Simulation summary

## cubic FeNi7 in Fm-3m
the RPA on a reaction (on r²SCAN's orbitals) results
energy released on reaction with solid S (RPA): 0.84 eV per S atom